Calculated properties

compound  symmetry  case  functional  remark  result
ordered SnS1.25Se0.75  P1  point defect Sb_S (site 5 of 5), substitution level 1/10  PBE+D3(BJ)  -  computed HOMO-LUMO gap 0.000 eV
Cu2FeGeS4  Fmm2  point defect In_Fe, substitution level 1/4  PBE  doubtful: the moment doesn't fit the electron count, so bands are partly filled on this k-mesh  computed HOMO-LUMO gap 0.000 eV
ordered SnS0.5Se1.5  P3m1  point defect Sb_Sn (next to 6 Se), substitution level 1/8  PBE+D2  -  computed HOMO-LUMO gap 0.000 eV
SiGe  Ama2  neutral Ge vacancy (next to 1 Ge and 3 Si), 32-atom cell  LDA  doubtful: a label or description may not fit the structure that was computed  computed HOMO-LUMO gap 0.000 eV
ordered Sn0.5Ge0.25Si0.25  P3m1  point defect H_i⁰, -0.75% biaxial strain in the (0001) plane, 36-atom supercell  PBE  -  computed HOMO-LUMO gap 0.000 eV
YSc2InN4  P4mm  Zr substituting for Sc (site 2 of 2), under -0.75% of biaxial strain in the (001) plane, 12.5% Zr  PBEsol  -  computed HOMO-LUMO gap 0.000 eV
Sn2GeSeTe2  P3m1  point defect Sb_Te (next to 3 Ge and 3 Sn), substitution level 1/8  LDA  -  computed HOMO-LUMO gap 0.000 eV
rock-salt InN  Fm-3m  point defect S_N, substitution level 1/16  r2SCAN  -  computed HOMO-LUMO gap 0.000 eV
InGa2Al3N6 (indium gallium aluminum nitride)  P1  point defect V_Ga⁰ (site 1 of 2), 24-atom supercell  HSE06  -  computed HOMO-LUMO gap 0.726 eV; total spin moment ms of the cell 3 μ_B; largest atomic spin magnetic moment 0.548 μ_B
Si3Ge2Sn  P3m1  point defect O_Ge (next to 3 Ge and 1 Si), substitution level 1/8  PBEsol  -  computed HOMO-LUMO gap 0.095 eV
trigonal Se  -  point defect Bi_Se, substitution level 1/27  PBE  -  computed HOMO-LUMO gap 0.000 eV
nevskite (BiSe)  P-3m1  Cl substituting for Se (site 1 of 3), 1 in 18  LDA  -  computed HOMO-LUMO gap 0.000 eV
ordered GaSe0.75S0.25  R3m  point defect Ga_Se⁰ (site 2 of 3), 32-atom supercell  vdW-DF-C09  doubtful: the moment doesn't fit the electron count, so bands are partly filled on this k-mesh  computed HOMO-LUMO gap 0.000 eV
Cd2ZnS2Se  P3m1  neutral S vacancy (site 3 of 4), 36-atom cell  PBEsol  -  computed HOMO-LUMO gap 0.635 eV
Hf3ZrSe6Te2  Pm  -  HSE06  -  computed HOMO-LUMO gap 0.116 eV
GaAlAsSb  R3m  -  PBE+D3(BJ)  -  computed HOMO-LUMO gap 0.000 eV
stannite Cu2CdGeSe4  I-42m  neutral Se vacancy, 32-atom cell  LDA  -  computed HOMO-LUMO gap 0.046 eV
Sn4GeSeTe4  Cm  -  PBEsol  -  computed HOMO-LUMO gap 0.196 eV; computed largest eigenvalue gap in the neighborhood of the Fermi level 0.205 eV
In3GaAlN5 (indium gallium aluminum nitride)  R3m  -  PBE+D3  -  computed HOMO-LUMO gap 0.107 eV
Hf-Ir-Ag-Sn compound Hf2IrAgSn2  R3m  point defect Hf_i⁰, 24-atom supercell  SCAN  -  computed HOMO-LUMO gap 0.000 eV
ThOSe  P4/nmm  As substituting for Se, 1 in 8  PBE0  -  computed HOMO-LUMO gap 1.127 eV; total spin moment ms of the cell 1 μ_B; largest atomic spin magnetic moment 0.311 μ_B
K2SbNbO6  Amm2  point defect N_O (next to 2 Nb), doped with 16.7% nitrogen  PBE0  doubtful: the k-mesh, or the interpolation on it, may be too coarse  computed HOMO-LUMO gap 0.000 eV
GeSb2SeTe3  -  point defect V_Se⁰ in a sheet, 28-atom supercell  PBE  -  computed HOMO-LUMO gap 0.151 eV
CrO3  Ama2  P substituting for O (site 3 of 3), under -1.2% of biaxial strain in the (001) plane, 16.7% P  rVV10  -  computed HOMO-LUMO gap 0.000 eV
antifluorite Mg2Ge  Fm-3m  Zn substituting for Mg, 1 in 16  PBE  -  computed HOMO-LUMO gap 0.000 eV
BP  -  point defect Si_B in a sheet, substitution level 1/16  HSE06  -  computed HOMO-LUMO gap 0.958 eV; largest atomic spin magnetic moment 0.146 μ_B
Ga2TeSe  P-6m2  neutral Te vacancy, 32-atom cell  PBE+D3(BJ)  -  computed HOMO-LUMO gap 0.166 eV
In4PAs3  R3m  neutral In vacancy (site 4 of 4), 32-atom cell  PBEsol  -  computed HOMO-LUMO gap 0.000 eV
Ga6PAs2Sb3  Pm  point defect V_Ga⁰ (site 2 of 6), 24-atom supercell  PBE+D3  -  computed HOMO-LUMO gap 0.000 eV
WSe2 (tungsten selenide)  P63/mmc  point defect V_W⁰, -4.5% biaxial strain in the (0001) plane, 24-atom supercell  PBE+D3(BJ)  -  computed HOMO-LUMO gap 0.000 eV
HfSn3S8 (hafnium tin sulfide)  P1  point defect Hf_i⁰, 48-atom supercell  PBE  -  computed HOMO-LUMO gap 0.000 eV
In6As5Sb  Pm  point defect Sb_i⁰, 24-atom supercell  r2SCAN  -  computed HOMO-LUMO gap 0.000 eV